First-principles data

formula; theory; remark; log10 of the high-pressure rate constant in s⁻¹ (200 °C); log10 of the high-pressure rate constant in s⁻¹ (300 °C); log10 of the high-pressure rate constant in s⁻¹ (400 °C)
the gas-phase reaction Ga(tBu)Cl2 → GaHCl2 + Me2C=CH2; transition-state theory on ωB97M(2)//PBE0-D3(BJ); not checked against measurements; -9.7; -5.8; -3.0
gas-phase reaction SiMe3(StBu) → SiMe3(SH) + Me2C=CH2; transition-state theory on ωB97M-V//PBE0-D3(BJ); not checked against measurements; -11.8; -7.3; -4.1
gas-phase reaction Zr(NHiPr)(NMe2)3 → ZrH(NMe2)3 + HN=CMe2; transition-state theory on r2SCAN-D4//PBE0-D3(BJ); "not checked against measurements; the saddle lies below the separated products"; -3.1; -0.3; 1.7
gas-phase reaction SeHF → Se + HF; transition-state theory on ωB97M(2)//PBE0-D3(BJ); "not checked against measurements; the products need a change of spin"; -9.6; -5.5; -2.7
gas-phase reaction BH2(iBu) → BH3 + Me2C=CH2; transition-state theory on ωB97M(2)//ωB97M-V; "not checked against measurements; the saddle lies below the separated products"; 3.7; 6.0; 7.1
gas-phase reaction AlMe2(NiPr2) → AlMe2(NHiPr) + propene; transition-state theory on r2SCAN-D4//PBE0-D3(BJ); not checked against measurements; -16.4; -11.2; -7.5
gas-phase reaction GaH2Me → GaH + CH4; transition-state theory on PBE0-D3(BJ); not checked against measurements; -14.6; -9.5; -6.0
the gas-phase reaction AlH2Me → AlH + CH4; transition-state theory on ωB97M-V//PBE0-D3(BJ); not checked against measurements; -20.9; -14.7; -10.4
gas-phase reaction SbH2(OEt) → SbH3 + MeCHO; transition-state theory on ωB97M-V//PBE0-D3(BJ); not checked against measurements; -11.9; -7.4; -4.3
the gas-phase reaction GeH3(nPr) → GeH2 + C3H8; transition-state theory on r2SCAN-D4//PBE0-D3(BJ); not checked against measurements; -11.5; -7.1; -4.0
the gas-phase reaction Cd(NEtMe)2 → Cd(NHMe)(NEtMe) + C2H4; transition-state theory on CCSD(T)//PBE0-D3(BJ); "not checked against measurements; a lower saddle may have been missed"; -14.3; -9.5; -6.0
gas-phase reaction Te(NHtBu)2 → Te(NH2)(NHtBu) + Me2C=CH2; transition-state theory on ωB97M(2)//PBE0-D3(BJ); not checked against measurements; -17.6; -12.1; -8.3
the gas-phase reaction Zr(OiPr)4 → Zr(OH)(OiPr)3 + propene; transition-state theory on ωB97M(2)//PBE0-D3(BJ); not checked against measurements; -16.4; -11.2; -7.4
gas-phase reaction Zr(vinyl)(OMe)3 → ZrH(OMe)3 + C2H2; transition-state theory on PBE0-D3(BJ); not checked against measurements; -9.1; -5.1; -2.3
gas-phase reaction SnH3(iBu) → SnH2 + isobutane; transition-state theory on r2SCAN-D4//PBE0-D3(BJ); not checked against measurements; -9.1; -5.2; -2.4
gas-phase reaction BMe2(NiPr2) → BHMe2 + iPrN=CMe2; transition-state theory on ωB97M-V//PBE0-D3(BJ); not checked against measurements; -9.4; -5.3; -2.5
the gas-phase reaction SnMe3(OEt) → SnHMe3 + MeCHO; transition-state theory on ωB97M-V//PBE0-D3(BJ); not checked against measurements; -9.8; -5.7; -2.9
gas-phase reaction Hf(OMe)4 → HfH(OMe)3 + HCHO; transition-state theory on CCSD(T)//PBE0-D3(BJ); "not checked against measurements; the saddle lies below the separated products"; -12.2; -7.5; -4.2
gas-phase reaction Hf(vinyl)(NMe2)3 → HfH(NMe2)3 + C2H2; transition-state theory on CCSD(T)//PBE0-D3(BJ); not checked against measurements; -9.0; -5.1; -2.3
gas-phase reaction Hf(NHiPr)(NMe2)3 → HfH(NMe2)3 + HN=CMe2; transition-state theory on PBE0-D3(BJ); "not checked against measurements; the saddle lies below the separated products"; -4.4; -1.4; 0.8
gas-phase reaction AsH2(tBu) → AsH + isobutane; transition-state theory on ωB97M-V//PBE0-D3(BJ); "not checked against measurements; the products need a change of spin"; -9.0; -5.0; -2.3
gas-phase reaction InCl2(NHiPr) → InHCl2 + HN=CMe2; transition-state theory on ωB97M(2)//PBE0-D3(BJ); not checked against measurements; -2.4; 0.3; 2.2
the gas-phase reaction SbH2Et → SbH + C2H6; transition-state theory on PBE0-D3(BJ); "not checked against measurements; the products need a change of spin"; -5.7; -2.4; 0.0
gas-phase reaction Ti(MeCp)Et3 → Ti(MeCp)HEt2 + C2H4; transition-state theory on CCSD(T)//PBE0-D3(BJ); not checked against measurements; -1.6; 0.9; 2.7